Calculated properties

At the PET-MAD-S 1.6 (machine-learned potential) level, Hf substituting for Zr (site 1 of 2) in ZrSiC2 [P3m1] (1 in 8) shows a ΔE_sub of -0.23 eV.
According to PET-OMat-S (machine-learned potential), Si-site Ge (Ge_{Si}) (site 3 of 5) in PbSi₅C₆ [Cm, monoclinic] (1/10 substitution) has a ΔE_sub of 1.02 eV.
At the DFT (PBEsol) level, C-site B (B_{C}) in HfWCN [P3m1, trigonal] (1/9 substitution) (remark: doubtful: it includes the strain energy of another functional's geometry) shows a ΔE_sub of 1.10 eV.
At the DFT (PBEsol) level, P substituting for Si (site 3 of 3) in Si3C [Imm2] (1 in 24) shows a ΔE_sub of 0.92 eV.
At the rev-vdW-DF2 level, W-site vanadium in WMoTe₄ [P6̄m2, hexagonal] (1/4 substitution) shows a ΔE_sub of -0.53 eV.
At the DFT (PBE) level, N substituting for C (site 3 of 5) in SnSi4C5 [P3m1] (1 in 20) (remark: doubtful: it includes the strain energy of another functional's geometry) shows a ΔE_sub of -0.11 eV.
At the DFT (PBE) level, Ag-site Cd (Cd_{Ag}) in Ta₆AuAg [Pm3̄, cubic] (1/4 substitution) (remark: doubtful: it includes the strain energy of another functional's geometry) shows a ΔE_sub of 0.16 eV.
According to PET-MAD-S 1.6 (machine-learned potential), Cl-site Se (Se_{Cl}) (site 3 of 3) in Cu₄Cl₃Br [P3m1, trigonal] (1/12 substitution) has a ΔE_sub of 0.75 eV.
At the DFT (PBE) level, As substituting for Se in Sn2S3Se [Ima2] (1 in 4) (remark: doubtful) shows a ΔE_sub of 1.61 eV.
At the DFT (PBE) level, Al-site Pb (Pb_{Al}) (site 1 of 4) in Al₄BAs₄Sb [P1, triclinic] (1/12 substitution) (remark: doubtful: it includes the strain energy of another functional's geometry) shows a ΔE_sub of 1.85 eV.
According to PET-OMat-S (machine-learned potential), P-site Sn (Sn_{P}) in TaPO₅ [C2/c, monoclinic] (1/4 substitution) has a ΔE_sub of 5.40 eV.
According to vdW-DF-C09, In-site Ti (Ti_{In}) in YScInN₃ [Imm2, orthorhombic] (1/9 substitution) (remark: doubtful: it includes the strain energy of another functional's geometry) has a ΔE_sub of -3.52 eV.
According to r²SCAN+rVV10, W-site Hf (Hf_{W}) in TaWMoN₃ [P3m1, trigonal] (1/4 substitution) (remark: doubtful: it includes the strain energy of another functional's geometry) has a ΔE_sub of -4.19 eV.
At the DFT (PBEsol) level, As-site Se (Se_{As}) (site 2 of 3) in In₂Al₃As₅ [Cm, monoclinic] (1/15 substitution) (remark: doubtful) shows a ΔE_sub of 0.29 eV.
At the DFT (PBEsol) level, Ge-site Sb (Sb_{Ge}) in Pt₃GeSi [Cmcm, orthorhombic] (1/6 substitution) shows a ΔE_sub of 0.98 eV.
At the PET-OMat-S (machine-learned potential) level, Li-site Sn (Sn_{Li}) (site 1 of 2) in Li₃Mg₃Ag₂ [Amm2, orthorhombic] (1/12 substitution) shows a ΔE_sub of -0.47 eV.
According to DFT (r2SCAN), Re-site vanadium in TiReSi [P31m, trigonal] (1/9 substitution) has a ΔE_sub of 0.67 eV.
At the DFT (PBEsol) level, Ge-site As (As_{Ge}) (site 3 of 6) in SiGe [Cm, monoclinic] (1/18 substitution) (remark: doubtful) shows a ΔE_sub of 0.30 eV.
At the DFT (LDA) level, O-site N (N_{O}) (6-fold site) in hexagonal lanthanum(III) oxide [P3̄m1, trigonal] (+1% (0001) epitaxial strain, dopant fraction 1/18) (remark: doubtful: it includes the strain energy of another functional's geometry) shows a ΔE_sub of 5.26 eV.
According to r²SCAN+rVV10, O substituting for P in BP [R3m] (1 in 25) has a ΔE_sub of -0.03 eV.
At the SCAN level, I substituting for S (next to 3 Ta) in TaMoS4 [P-6m2] (1 in 16) (remark: doubtful: it includes the strain energy of another functional's geometry) shows a ΔE_sub of 0.67 eV.
At the PBE+D3(BJ) level, S-site Se (Se_{S}) (site 2 of 2) in 4H-zinc(II) sulfide (1/16 substitution) (remark: doubtful: it includes the strain energy of another functional's geometry) shows a ΔE_sub of 0.52 eV.
At the PBE+D3(BJ) level, W-site Sb (Sb_{W}) in W₂MoNbS₈ [P6̄m2, hexagonal] (1/6 substitution) shows a ΔE_sub of 4.93 eV.
According to DFT (PBEsol), N-site C (C_{N}) in TiN (titanium(III) nitride) [P6₃/mmc, hexagonal] (1/18 substitution) has a ΔE_sub of 2.31 eV.